Calculated properties

amorphous SnO2, reaction Sn-O + HCl → Sn-Cl + H-O of one molecule with one Sn-O bond, lowest found in a search over such bonds by PBE0-D3(BJ) on r2SCAN+rVV10 geometries (remark: the same calculation in r2SCAN+rVV10 missed its lab check on reaction energies; a learned potential made the glass; the search is unsure in glasses with a metal; the attacked bond doesn't fully break) -> reaction energy (from the free gas and the empty glass, negative if favourable) -0.72 eV
hydroxylated α-Al2O3(0001) with 15.3 bridging OH/nm², reaction O-H* + GaEt3 → O-GaEt2* + C2H6 (first ligand exchange), lateral cell area of 1.37 nm² by RPBE//r2SCAN+rVV10 (remark: not checked against measurements) -> reaction energy (from the separated reactants to the separated products, at the best site found) -0.62 eV